DFT results

crystal	functional	shortest Si-Si distance [Å]
Σ9 (111)/(-1-15)[1-10] asymmetric tilt grain boundary in diamond-cubic Si	r2SCAN meta-GGA	2.31